Simulation summary

PET-OMat-S (machine-learned potential) predicts that InGaAl4Sb6 [No. 156] has a shear modulus (Hill average) of 25.47 GPa, a Young's modulus (Hill average) of 64.28 GPa, an elastic constant C11 of 82.72 GPa, an elastic constant C12 of 28.30 GPa, an elastic constant C13 of 22.95 GPa and an elastic constant C33 of 91.42 GPa.
SevenNet-0 (machine-learned potential) gives In4AlP4Bi [No. 8] (remark: without LO-TO splitting) a top optical phonon of 397 cm⁻¹.